Compound  Space group  Case  Method  Remark  Result
Mg$_{2}$TiSiO$_{6}$  #146  $\mathrm{v_{Ti}}^{0}$, 40-atom cell, from the pure elements  DFT-PBE  -  energy of formation 13.91 eV
As$_{3}$N$_{5}$  #44  -  SevenNet-0 (machine-learned potential)  -  atomic volume 12.0 A^3/atom
alpha-CuV2O6  P-1  -  vdW-DF-C09  -  net magnetization 0.02 μB/atom
AuGa intermetallic  #62  (001) face, 16.1 Å film  DFT-PBE  doubtful  density of states within about 0.2 eV of the Fermi energy 0.347 states/eV per atom
(001) rock-salt PbSe surface  -  15.3 Å film  DFT-PBE  -  surface formation energy 0.20 J/m²
(010) Ge$_{2}$Sb$_{2}$Te$_{5}$ surface  #8  12.0 Å film  DFT (LDA)  -  E$_{vac}$ − E$_{CBM}$ 4.31 eV
tantalum niobium nitride TaNbN$_{2}$  #187  -  SevenNet-0 (machine-learned potential)  -  heat of formation -1.01 eV atom⁻¹
MgCoGeO$_{4}$  #74  $\mathrm{In_{Mg}}$, 1 in 4  DFT-PBEsol  doubtful  total spin moment per cell 0.001 μB; largest atomic spin magnetic moment 2.241 μB
YGe$_{2}$TaO$_{8}$  #82  -  SevenNet-0 (machine-learned potential)  -  atomic volume 10.9 A^3/atom
NbSiC$_{2}$  #160  -  SevenNet-l3i5 (machine-learned potential)  -  atomic volume 12.4 A^3/atom
(100) RuNiGeSi surface  #4  9.4 Å film  DFT-r2SCAN  -  average nearest-neighbor distance ⟨d$_{NN}$⟩ 2.388 Å; slab thickness d between the centres of the outermost atoms 7.873 Å; minimum interatomic distance 2.357 Å
indium telluride In$_{2}$Te$_{5}$  #87  (100) face, 8.0 Å film  DFT-PBEsol  -  E$_{vac}$ − E$_{VBM}$ 5.37 eV